According to DFT (PBEsol), a (110) slab of MnFeAl2 (Fm-3m) (film thickness 6.1 Å) has an electronic density of states near the Fermi level (within about 0.2 eV) of 0.863 states/eV per atom, a DOS spin polarization near EF of -50.20 % and a highest spin magnetic moment among all atomic sites of 2.944 Bohr magnetons.
According to hybrid DFT (HSE06), a (001) slab of Ca6Zn5Sn (Immm) (film thickness 7.7 Å) has a WF of 3.15 eV.
At the r2SCAN+D3(BJ) level, Sb incorporated on the Te sublattice (Sb_Te) in Mo2ReS5Te (Cm) (1 of 4 replaced) shows a unit cell dimension a of 16.91 angstrom, a b-axis lattice constant of 3.195 angstrom, a lattice parameter c of 6.648 angstrom, a mean dopant-site bond length (CN = 3) of 2.743 angstrom and a volume change per atom of 0.015 %.
According to hybrid DFT (HSE06), a (100) slab of ThCr2Si2-type GdIr2Si2 (film thickness 8.1 Å) (remark: not the ground state) has an electronic density of states near the Fermi level (within about 0.2 eV) of 0.396 states/eV per atom, a DOS spin polarization near EF of 1.97 % and a highest spin magnetic moment among all atomic sites of 7.168 Bohr magnetons.
According to hybrid DFT (HSE06), a neutral Mg-on-Al antisite in MgRh2Al (P4/mmm) (32-atom cell) has an electronic density of states near the Fermi level (within about 0.4 eV) of 0.259 states/eV per atom.
At the DFT (r2SCAN) level, W incorporated on the Al sublattice (W_Al) (6-fold site) in δ-Pd2Al3 (x_W = 5.56%) shows a unit cell dimension a of 4.246 angstrom, a lattice parameter c of 5.140 angstrom, a mean dopant-site bond length (CN = 6) of 2.614 angstrom and a volume change per atom of 0.995 %.
At the HSE12s level, a (001) slab of SrMg4Ag2 (P4_2/mnm) (film thickness 6.8 Å) shows a computed E_gap of 0.00 eV.
According to MACE-MPA-0 (machine-learned potential), Li2MgZrSe4 (P2/m) has a VRH shear modulus G of 26.60 GPa, a modulus of elasticity (Hill average) of 66.47 GPa, a highest phonon frequency at q = 0 for the cell used in the calculation of 296.1 cm-1, a VRH Poisson's ratio of 0.249, a longitudinal acoustic velocity (polycrystalline average) of 4.249 km/s and a vt (polycrystal) of 2.456 km/s.
At the mBEEF level, Hf incorporated on the Ca sublattice (Hf_Ca) in CaAg2 (Imma) (1 of 8 replaced) shows an electronic density of states near the Fermi level (within about 0.4 eV) of 0.491 states/eV per atom.
According to DFT-LDA, a (100) slab of ScGaAl (Pnma) (film thickness 9.9 Å) (remark: doubtful: it includes the strain energy of another functional's geometry) has a specific surface energy of 1.77 J m-2.
According to DFT (r2SCAN), a neutral Mo vacancy (next to 1 S and 5 Se) in a sheet of Mo3S2Se4 (27-atom cell) (remark: doubtful) has a conduction band minimum below the vacuum level of 5.00 eV.
At the GAM level, a (0001) slab of RhZn2Ga (P6_3/mmc) (film thickness 11.9 Å) shows an electronic density of states near the Fermi level (within about 0.2 eV) of 0.490 states/eV per atom.
According to DFT (r2SCAN), a (001) slab of β-LiSn (film thickness 10.7 Å) has an average nearest-neighbor distance of 3.036 angstrom, a film thickness t from the outermost nuclear positions of 8.681 angstrom and a minimum interatomic distance of 2.997 angstrom.
According to r2SCAN+D3(BJ), a (100) slab of Zr2RuGe2 (P4/mbm) (film thickness 9.7 Å) has a WF of 3.97 eV.
According to DFT (r2SCAN), Pt5Ni4Cu (P4/mmm) has an E_form of -0.14 eV atom⁻¹.
According to r2SCAN+D3(BJ)-ATM, a (001) slab of Y2Pt (Pnma) (film thickness 8.7 Å) (remark: doubtful: it includes the strain energy of another functional's geometry) has a specific surface energy of 1.17 J m-2.
At the DFT-LDA level, Ga5BN6 (P-62m) (remark: doubtful: it includes the strain energy of another functional's geometry) shows an E_form of -0.31 eV atom⁻¹.
According to r2SCAN+SOC, P substituting for S (next to 3 Al and 1 Zn) in ZnAl5S8 (F-43m) (1 in 32) has an electronic density of states near the Fermi level (within about 0.4 eV) of 0.142 states/eV per atom.
According to N12, Ti6Cu5Al (P4mm) has an electronic density of states near the Fermi level (within about 0.4 eV) of 0.661 states/eV per atom.
According to DFT (r2SCAN), a (10-10) slab of Rh2Au3Zn4 (P-3m1) (film thickness 3.7 Å) (remark: doubtful) has an electronic density of states near the Fermi level (within about 0.2 eV) of 0.355 states/eV per atom.
According to PET-OMat-S (machine-learned potential), C incorporated on the N sublattice (C_N) in Li2UN2 (P-3m1) (1 of 18 replaced) has an energy of substitution of 2.19 eV.
At the DFT (PBEsol) level, a (100) surface slab of Mg3Si2 (~8 Å thick, outermost Mg replaced by Li) shows a computed E_gap of 0.00 eV.
At the DFT-LDA level, a freestanding sheet of Zr3NbS8 (R-3m) (1-layer) shows an electronic density of states near the Fermi level (within about 0.2 eV) of 0.418 states/eV per atom.
At the DFT (PBEsol) level, Sr2CoVO6 (Fm-3m) shows an incompressibility of 194 GPa.